Ir(C$_{2}$H$_{4}$)$_{2}$(acac)/Ir(211), acac: acetylacetonate by r²SCAN+rVV10//rev-vdW-DF2 (remark: the same calculation in rev-vdW-DF2 missed its lab check on binding energies) => ΔG of adsorption at 200 °C and a pressure of 10 Pa, harmonic adsorbate model -2.39 eV, ΔG of adsorption at 300 °C and a pressure of 10 Pa, harmonic adsorbate model -2.06 eV, ΔG of adsorption at 400 °C and a pressure of 10 Pa, harmonic adsorbate model -1.73 eV
CH3I adsorbed on Si-terminated IrSi(011) (axes b < a < c) by optB88-vdW//rev-vdW-DF2 (remark: the same calculation in rev-vdW-DF2 missed its lab check on binding energies) => ΔG of adsorption at 200 °C and a pressure of 10 Pa, harmonic adsorbate model 0.46 eV, ΔG of adsorption at 300 °C and a pressure of 10 Pa, harmonic adsorbate model 0.68 eV, ΔG of adsorption at 400 °C and a pressure of 10 Pa, harmonic adsorbate model 0.90 eV
WOCl2 adsorbed on Si-terminated tetragonal WSi2(112) by optB88-vdW//rev-vdW-DF2 (remark: the same calculation in rev-vdW-DF2 missed its lab check on binding energies; some starts fell apart, so it may be short-lived) => ΔG of adsorption at 200 °C and a pressure of 10 Pa, harmonic adsorbate model -2.47 eV, ΔG of adsorption at 300 °C and a pressure of 10 Pa, harmonic adsorbate model -2.17 eV, ΔG of adsorption at 400 °C and a pressure of 10 Pa, harmonic adsorbate model -1.87 eV
AlH$_{2}$(N(CH$_{3}$)$_{2}$)* on mixed Al/Ni-terminated NiAl(110) by rev-vdW-DF2 (remark: this method missed its lab check on binding energies) => ΔG of adsorption at 200 °C and a pressure of 10 Pa, harmonic adsorbate model -1.00 eV, ΔG of adsorption at 300 °C and a pressure of 10 Pa, harmonic adsorbate model -0.72 eV, ΔG of adsorption at 400 °C and a pressure of 10 Pa, harmonic adsorbate model -0.45 eV
CH$_{3}$(ads) on TiSi(210) (Si-term., b < c < a) by r²SCAN+rVV10//rev-vdW-DF2 (remark: the same calculation in rev-vdW-DF2 missed its lab check on binding energies) => ΔG of adsorption at 200 °C and a pressure of 10 Pa, harmonic adsorbate model -0.64 eV, ΔG of adsorption at 300 °C and a pressure of 10 Pa, harmonic adsorbate model -0.39 eV, ΔG of adsorption at 400 °C and a pressure of 10 Pa, harmonic adsorbate model -0.14 eV
N$_{2}$H$_{4}$* on N/Ti-terminated TiN(100) by optB88-vdW//rev-vdW-DF2 (remark: the same calculation in rev-vdW-DF2 missed its lab check on binding energies) => ΔG of adsorption at 200 °C and a pressure of 10 Pa, harmonic adsorbate model 0.16 eV, ΔG of adsorption at 300 °C and a pressure of 10 Pa, harmonic adsorbate model 0.41 eV, ΔG of adsorption at 400 °C and a pressure of 10 Pa, harmonic adsorbate model 0.66 eV
SiH3OH adsorbed on Si-terminated Mo3Si(110) by optB88-vdW//rev-vdW-DF2 (remark: the same calculation in rev-vdW-DF2 missed its lab check on binding energies) => ΔG of adsorption at 200 °C and a pressure of 10 Pa, harmonic adsorbate model -0.12 eV, ΔG of adsorption at 300 °C and a pressure of 10 Pa, harmonic adsorbate model 0.15 eV, ΔG of adsorption at 400 °C and a pressure of 10 Pa, harmonic adsorbate model 0.41 eV
CH$_{3}$CH$_{2}$CH$_{3}$ adsorbed on the (131) surface of C54-phase TiSi$_{2}$ with mixed Si/Ti termination (lattice parameters a < b < c) by r²SCAN+rVV10//rev-vdW-DF2 (remark: the same calculation in rev-vdW-DF2 missed its lab check on binding energies) => ΔG of adsorption at 200 °C and a pressure of 10 Pa, harmonic adsorbate model 0.40 eV, ΔG of adsorption at 300 °C and a pressure of 10 Pa, harmonic adsorbate model 0.63 eV, ΔG of adsorption at 400 °C and a pressure of 10 Pa, harmonic adsorbate model 0.85 eV
SiI$_{3}$N(C(CH$_{3}$)(NCH$_{3}$))(CH$_{3}$) adsorbate on Co–Si-terminated CoSi(100) by rev-vdW-DF2 (remark: this method missed its lab check on binding energies; a lower, chelated state may have been missed; some starts fell apart, so it may be short-lived) => ΔG of adsorption at 200 °C and a pressure of 10 Pa, harmonic adsorbate model -0.28 eV, ΔG of adsorption at 300 °C and a pressure of 10 Pa, harmonic adsorbate model 0.08 eV, ΔG of adsorption at 400 °C and a pressure of 10 Pa, harmonic adsorbate model 0.43 eV
MoO$_{2}$Cl$_{2}$ adspecies on the Si termination of tetragonal MoSi$_{2}$(112) by r²SCAN+rVV10//rev-vdW-DF2 (remark: the same calculation in rev-vdW-DF2 missed its lab check on binding energies; some starts fell apart, so it may be short-lived) => ΔG of adsorption at 200 °C and a pressure of 10 Pa, harmonic adsorbate model -1.82 eV, ΔG of adsorption at 300 °C and a pressure of 10 Pa, harmonic adsorbate model -1.53 eV, ΔG of adsorption at 400 °C and a pressure of 10 Pa, harmonic adsorbate model -1.25 eV
cyclo[C(CH3)CH2CH2CH2CH] adsorbed on Ru(0001) by rev-vdW-DF2 (remark: this method missed its lab check on binding energies) => ΔG of adsorption at 200 °C and a pressure of 10 Pa, harmonic adsorbate model -0.21 eV, ΔG of adsorption at 300 °C and a pressure of 10 Pa, harmonic adsorbate model 0.08 eV, ΔG of adsorption at 400 °C and a pressure of 10 Pa, harmonic adsorbate model 0.36 eV
adsorbed BH$_{2}$OCH(CH$_{2}$N(CH$_{3}$)$_{2}$)(CH$_{3}$) on the (111) surface of copper by optB88-vdW//rev-vdW-DF2 (remark: the same calculation in rev-vdW-DF2 missed its lab check on binding energies) => ΔG of adsorption at 200 °C and a pressure of 10 Pa, harmonic adsorbate model 0.61 eV, ΔG of adsorption at 300 °C and a pressure of 10 Pa, harmonic adsorbate model 0.88 eV, ΔG of adsorption at 400 °C and a pressure of 10 Pa, harmonic adsorbate model 1.15 eV
AlH$_{2}$(CH$_{2}$CHCH$_{2}$)* on Al/Ir-terminated IrAl(110) by RPBE//rev-vdW-DF2 (remark: the same calculation in rev-vdW-DF2 missed its lab check on binding energies; a bond is so stretched that an adsorbate may be little more than its pieces) => ΔG of adsorption at 200 °C and a pressure of 10 Pa, harmonic adsorbate model -1.64 eV, ΔG of adsorption at 300 °C and a pressure of 10 Pa, harmonic adsorbate model -1.38 eV, ΔG of adsorption at 400 °C and a pressure of 10 Pa, harmonic adsorbate model -1.13 eV
TiBr$_{3}$* on Al-terminated Al$_{3}$Ti(110) by RPBE//rev-vdW-DF2 (remark: the same calculation in rev-vdW-DF2 missed its lab check on binding energies; the program warned about an electronic state) => ΔG of adsorption at 200 °C and a pressure of 10 Pa, harmonic adsorbate model -0.21 eV, ΔG of adsorption at 300 °C and a pressure of 10 Pa, harmonic adsorbate model 0.06 eV, ΔG of adsorption at 400 °C and a pressure of 10 Pa, harmonic adsorbate model 0.34 eV
CH$_{3}$CHCH$_{2}$/Mo(321) adsorption system by rev-vdW-DF2 (remark: this method missed its lab check on binding energies) => ΔG of adsorption at 200 °C and a pressure of 10 Pa, harmonic adsorbate model -0.52 eV, ΔG of adsorption at 300 °C and a pressure of 10 Pa, harmonic adsorbate model -0.25 eV, ΔG of adsorption at 400 °C and a pressure of 10 Pa, harmonic adsorbate model 0.02 eV
SiCl$_{4}$ on (010)-oriented NiSi with a mixed Ni/Si terminating layer (crystal axes chosen so that b < a < c) by optB88-vdW//rev-vdW-DF2 (remark: the same calculation in rev-vdW-DF2 missed its lab check on binding energies) => ΔG of adsorption at 200 °C and a pressure of 10 Pa, harmonic adsorbate model 0.67 eV, ΔG of adsorption at 300 °C and a pressure of 10 Pa, harmonic adsorbate model 0.90 eV, ΔG of adsorption at 400 °C and a pressure of 10 Pa, harmonic adsorbate model 1.12 eV